substitutional fluorine impurity (F_O) in amorphous InGaZnO4, first shell of the O site before the defect is introduced: Zn at 1.97 Å, In at 2.06, 2.20 and 2.21 Å by HSE06 (relaxed in HSE06) (remark: a learned potential made the glass; not checked against measurements; one site in one model) → energy change on filling the oxygen vacancy from ½F2 (charge 0 before and +1 after, Fermi level at the conduction band edge, negative if favourable) -3.44 eV, energy change on filling the oxygen vacancy from ½F2 (charge +2 before and +1 after, Fermi level at the conduction band edge, negative if favourable) -3.97 eV
7-layer MoSe2 slab with the stacking sequence AbA-BcB-CaC-AbA-BcB-CaC-AbA, site letters run upward through the stack, cations lowercase and anions uppercase by rev-vdW-DF2 (remark: not checked against measurements) → VBM energy with the top-side vacuum level set to zero -5.302 eV, CB edge position vs. top vacuum level -4.553 eV
amorphous InZnO_x (In/Zn = 1/1), Zn atom (with a share of the trapped electrons; neighbours O at 1.93, 1.94 and 2.04 Å; nearest metal In at 2.82 Å; 1.92 Å from the defect) at an O vacancy (charge 0; the missing O was bonded to 3 In and 1 Zn; nearest metals Zn at 1.9 Å, In at 2.1 Å, In at 2.2 Å, In at 2.7 Å and Zn at 3.3 Å) by r²SCAN (remark: a learned potential made the glass; the structure isn't a minimum in HSE06; it may ionize in a larger cell) → change in atomic-sphere s occupancy Δns (same atom, with the defect minus without) 0.05
Si (elemental silicon), nickel substitutional (Ni_Si), chemical potentials referenced to the elemental phases by r2SCAN with HSE06 band edges (remark: not checked against measurements) → defect formation energy at mid-gap 1.80 eV, equilibrium charge state for a mid-gap Fermi level 0.00 e
SiO2 glass of ordinary density modelled by the bond-switching method, reaction Si-O + HF → Si-F + H-O of one molecule with one Si-O bond, one 1.61 Å bond taken as typical, in a 141° Si–O–Si linkage with 4 O on the attacked Si and 2 Si on the leaving-group O, once the product has formed by r2SCAN+rVV10 (remark: the glass is a bond-switching model) → Si–O distance (attacked atom to leaving atom) 3.34 angstrom, d(Si–F) between the attacked atom and the F from the molecule 1.59 angstrom, distance of the transferred hydrogen atom from the molecule's fluorine atom 2.11 angstrom, distance between the leaving-group oxygen and the transferring hydrogen 0.96 angstrom
zinc-blende GeSi (F-43m, #216), erbium-for-silicon substitution (Er_Si), chemically ordered cell, 1E20 defects/cc, each of charge +1, Er relaxes away from the substitutional site, carrier scattering of phonons omitted by r2SCAN + T-matrix and Boltzmann transport (remark: this method missed its lab check on dopants that give free carriers; rough, as its electronic state depends on the k-points; the real, disordered material conducts heat much less well; sensitive to a small gap between the defect's levels) → mean phonon-defect scattering rate at 0.5 THz (force-constant perturbation only) 0.076 ns⁻¹, mean phonon-defect scattering rate at 1 THz (force-constant perturbation only) 1.4 ns⁻¹, mean phonon-defect scattering rate at 1.5 THz (force-constant perturbation only) 21 ns⁻¹, mean phonon-defect scattering rate at 2 THz (force-constant perturbation only) 100 ns⁻¹, mean phonon-defect scattering rate at 3 THz (force-constant perturbation only) 130 ns⁻¹, mean phonon-defect scattering rate at 4 THz (force-constant perturbation only) 100 ns⁻¹
gaseous VCl2, name: vanadium dichloride by ωB97M-V//ωB97X-D3(BJ) → V 3d character of the orbital vacated on vertical ionization 62 %, V 4s character of the orbital vacated on vertical ionization 27 %, Cl 3p character of the orbital vacated on vertical ionization 10 %, root-mean-square orbital radius r_rms of the electron removed by vertical ionization 1.4 angstrom
SiH2(NHtBu)2 adsorbed on fluorinated monoclinic HfO2(-111), with 18.3 F per nm², coverage 0.76 × 10¹⁴ cm⁻², molecular state by HSE06-D3//r2SCAN+rVV10 (remark: not checked against measurements; the surface is metastable, as it has a lower form; a bond of the surface opens) → Ead (negative values indicate attraction to the surface) -1.33 eV
V_O defect in the interface region of a-HfO2 on a-InGaZn4O7, site with 1 Ga and 2 Zn neighbors in amorphous InGaZn4O7, 4.0 Å away from interface 2 by TASK (remark: one site in one model; the glass itself may hold the carrier; includes a wider rearrangement of the stack; not converged with the cell's size; a lower structure may be missing; the same calculation in HSE06 missed its lab check) → ε(+2/0) − E_VBM, a-InGaZn4O7 1.79 eV
a 4-atom In cluster on Mo(110), lowest form found, unreacted with the surface by r2SCAN+rVV10 (remark: this method missed its lab check; a larger cell may hold a lower, longer shape) → energy gain per atom on clustering of isolated adatoms (positive if clustering is favorable) 0.22 eV, E_detach (one atom to an isolated adatom) 0.37 eV, E_bind per atom, free-atom reference (positive = stable) 3.56 eV, fragmentation energy, N → 2 + 2 atoms, both fragments adsorbed 0.37 eV
B–Co pair (neutral atoms, isolated), most stable electronic state found, E = 0 for the dissociated atoms by scalar-relativistic CCSD(T) (remark: not checked against measurements) → interaction energy at a separation of 0.35 Å 769.7 eV, interaction energy at a separation of 0.4 Å 549.2 eV, interaction energy at a separation of 0.45 Å 401.6 eV, interaction energy at a separation of 0.5 Å 295.6 eV, interaction energy at a separation of 0.6 Å 159.7 eV, interaction energy at a separation of 0.7 Å 86.52 eV
CH3CH2OH* → CH2CH2OH* + H* on Ir(111) by r2SCAN+rVV10//rev-vdW-DF2 (remark: not checked against measurements) → reaction energy at infinite separation of the adsorbed species -0.36 eV
neutral loss of O from rearranged gaseous As(O)H⁺ yielding the fragment ion AsH⁺ by ωB97M-V//ωB97X-D3(BJ) (remark: not checked against measurements) → 0 K dissociation energy 5.95 eV
Pb2P3O10 (Cm, #8), after r2SCAN structural relaxation, unit cell with c < a < b by HSE06 + Boltzmann transport with a constant mean free path (remark: the same calculation in r2SCAN missed its lab check; a component's sign depends on the scattering that is assumed; so anisotropic that a polycrystal's value can lie far from the mean) → ordinary RH at 295 K (low-field limit, directional average, negative if electron-like) 2.66 ×10⁻¹⁰ m³/C
free-standing (01-11) film of 6 cation layers cut from hexagonal (P-3m1) La2O3, hkl for a 3.9 × 3.9 × 6.1 Å cell, 2×1 in-plane cell, +1 H2O per face per 55 Å² by r2SCAN+rVV10 (remark: not checked against measurements) → average metal–oxygen bond distance for surface O bonded to 3 cations 2.33 angstrom, average Bader charge of 3-fold coordinated surface O -1.36 e, average metal–oxygen bond distance for surface O bonded to 4 cations 2.44 angstrom, average Bader charge of 4-fold coordinated surface O -1.38 e, ⟨M–OH⟩ bond length for surface OH shared by 2 metal centers 2.53 angstrom, mean net Bader charge of OH bridging 2 cations at the surface -0.77 e
Li atom dissolved interstitially in amorphous Al2SiO5, charge state 0, averaged over the lowest-energy site in each cell by r²SCAN (remark: a learned potential made the glass; charge or spin leaves the guest in some cells) → net atomic charge of Li from Bader analysis 0.93 e, total magnetisation 1 Bohr magnetons
reaction CH2CHCHCHO* + O* → CH2CHCHCO* + OH* on the Rh(211) surface by harmonic transition-state theory on RPBE//rev-vdW-DF2 → log₁₀(k1/s⁻¹), forward step, per site with θ = 1 for each adsorbed reactant, T = 200 °C -4.7, log₁₀(k1/s⁻¹), forward step, per site with θ = 1 for each adsorbed reactant, T = 300 °C -1.7, log₁₀(k1/s⁻¹), forward step, per site with θ = 1 for each adsorbed reactant, T = 400 °C 0.5, log10 of the reverse rate constant in s⁻¹ at 300 °C, per site at unit coverages 1.1
gas-phase dissociative electron attachment e⁻ + GaH2(NMe3) → GaH2⁻ + NMe3 by ωB97M-V//ωB97X-D3(BJ) (remark: not checked against measurements) → minimum energy thermochemically required for the reaction at 0 K -0.29 eV
amorphous indium gallium zinc oxide with an atomic ratio of In:Ga:Zn = 1:1:2, O atom (bonded to 1 In, 1 Ga and 1 Zn at 1.89 to 2.03 Å), undefected host, quenched structure no. 4 by r²SCAN (remark: such values missed their lab check; a learned potential made the glass) → ¹⁷O QCC (C_Q) 4.23 MHz, quadrupolar asymmetry parameter ηQ 0.37
Mn on the Ru site at the Σ3 (112)[1-10] symmetric tilt grain boundary of CsCl-type RuAl, with 2.29 solute atoms per square nanometre by LDA + Landauer transport (remark: the same calculation in r2SCAN missed its lab check on pure metals' clean boundaries; what a magnetic solute adds depends strongly on the functional; may not be converged) → impurity-induced excess boundary resistance (resistance × area) 0.285 fΩ m², ASR (area-specific resistance) 0.904 fΩ m², mean reflection coefficient for electrons 55.3 %, conductance per area from the Landauer formula 0.6118 ×10¹⁵ S/m²
He–Ti pair (neutral atoms, isolated), most stable electronic state found by scalar-relativistic r2SCAN → energy of the HOMO with the atoms 0.25 Å apart -2.48 eV, energy of the HOMO with the atoms 0.3 Å apart -2.36 eV, energy of the HOMO with the atoms 0.35 Å apart -2.27 eV, energy of the HOMO with the atoms 0.4 Å apart -2.55 eV, energy of the HOMO with the atoms 0.45 Å apart -4.21 eV, energy of the HOMO with the atoms 0.5 Å apart -4.25 eV
uncovered MgO (100) crystal face, etch step CF3I(g) → CF3 (on 2 Mg and 1 O) + I (on 2 Mg) (CF3I breaking its C-I bond), 1.41 nm² supercell by HSE06-D3(BJ)//r2SCAN+rVV10 (remark: not checked against measurements) → binding energy of the reactant to the surface (negative if bound) -0.55 eV, ΔE_rxn from isolated reactants to product -1.86 eV
HF-adsorbed fluorinated rutile TiO2(110) (rearranged, terminal + bridging F, 5.2 HF/nm²), surface unit cell of 1.15 nm² by r2SCAN+rVV10 (remark: a rebuilt layer, which a real surface needn't reach; from a provisional projection; sensitive to the slab's thickness) → arithmetic mean of the F-Ti ICOHP over added F atoms bonded to 1 Ti -6.01 eV, mean ICOBI per F–Ti bond, added F with 1 Ti neighbors 0.90
amorphous indium gallium zinc oxide with an atomic ratio of In:Ga:Zn = 2:1:1, O atom (bonded to 3 In; 3.39 Å from the defect) at interstitial H (charge +1; as a hydroxyl; nearest metals Ga at 2.3 Å, In at 2.4 Å, Ga at 2.5 Å, Ga at 2.8 Å and In at 3.0 Å) by r²SCAN (remark: not checked against measurements; a learned potential made the glass; without the cell's charged background, about 0.2 eV higher per unit of positive charge; with the core hole its sign may differ) → O 1s binding energy shift without final-state effects, relative to the O average in the defect-free film -0.16 eV, initial-state contribution to the O 1s binding energy shift, referenced to the same atom with no defect present 0.15 eV